Simulation summary

r²SCAN on r²SCAN+rVV10 geometries gives an F atom (bonded to Si of the surface; 0.6 Å below the adsorbate-free surface's top heavy atom) of reacted F2 (split into 2 × F (on Si)) on dried amorphous SiO2 substrate with exposed, strained silicon sites and 1.4 × 10¹⁴ free OH groups per cm² (coverage 0.69 per nm²) (remark: one small patch, and a learned potential made the glass; the surface is metastable, as it has a lower form; other products may be lower) a ground-state Bader charge of F of -0.83 e, a final-state Bader charge of F, including the core-hole charge of 0.01 e and a change in adsorbate Bader electron population from the ground state to the core-hole state (overestimates electron transfer) of 0.16.
r2SCAN predicts that diffusion of interstitial F in TaN (P-62m) (on the way F takes a site of N and pushes that atom out, at the highest saddle for diffusion in three dimensions, F next to 4 Ta and 4 N, host N displaced off the lattice sites) has a Bader charge on F of -0.84 e and a volume of the F atom's Bader basin of 7.9 Å³.
r2SCAN predicts that Ge at the Zr position neighboring F in an interstitial position (Ge_Zr–F_i) in monoclinic ZrO2 (charge -1, on the O site with 3 Zr at 2.05 to 2.16 Å, atom: F with 3 Zr at 2.17 to 2.45 Å, 7 O at 2.39 to 2.77 Å and 1 Ge at 2.71 Å, part of the defect) has a ground-state Bader charge of F of -0.80 e.
r²SCAN on r²SCAN+rVV10 geometries predicts that an F atom (bonded to 2 Al of the surface) of the adsorbed product of the step MoF6 → MoF5* + F* on pristine Al(111) (coverage 0.91 per nm²) (remark: the product may have lower forms) has a ground-state Bader charge of F of -0.98 e, a final-state Bader charge of F, including the core-hole charge of -0.20 e and a change in adsorbate Bader electron population from the ground state to the core-hole state (overestimates electron transfer) of 0.29.
r²SCAN on r²SCAN+rVV10 geometries gives an F atom (bonded to Hf of the surface) of reacted MoF6 (split into F5Mo (on Hf and O) and F (on Hf)) on bare monoclinic-phase HfO2 (-111) substrate (coverage 0.76 per nm²) (remark: other products may be lower) a ground-state Bader charge of F of -0.76 e, a final-state Bader charge of F, including the core-hole charge of -0.01 e and a change in adsorbate Bader electron population from the ground state to the core-hole state (overestimates electron transfer) of 0.19.
r²SCAN on r²SCAN+rVV10 geometries predicts that an F atom (bonded to Mo; 3.9 Å above the adsorbate-free surface's top heavy atom) of intact adsorbed MoF6 on clean TiN(100) (coverage 0.86 per nm²) has a ground-state Bader charge of F of -0.61 e, a final-state Bader charge of F, including the core-hole charge of 0.02 e and a change in adsorbate Bader electron population from the ground state to the core-hole state (overestimates electron transfer) of 0.83.
r²SCAN on r²SCAN+rVV10 geometries gives an F atom (in F3S, which has no bond to the surface; bonded to S; one of 3 alike) of reacted SF6 (split into F3S (with no bond to the surface) and 3 × F (on Ru)) on Ru(0001)-(2×2) with 0.25 ML of O in hcp sites (coverage 0.99 per nm²) (remark: other products may be lower) a ground-state Bader charge of F of -0.66 e and an initial-state ΔBE(F 1s) range across like atoms (max − min) of 0.49 eV.
r²SCAN on r²SCAN+rVV10 geometries gives an F atom (bonded to Mo, and to Al of the surface) of intact adsorbed MoF6 on F-terminated amorphous Al2O3 (7.2 F nm⁻²) (coverage 0.90 per nm²) (remark: one small patch, and a learned potential made the glass; the surface is metastable, as it has a lower form; at best metastable, as a reacted form is lower; less sure, as electrons probably drifted into a level that the hole pulls down) a final-state Bader charge of F, including the core-hole charge of -0.01 e and a change in adsorbate Bader electron population from the ground state to the core-hole state (overestimates electron transfer) of 0.15.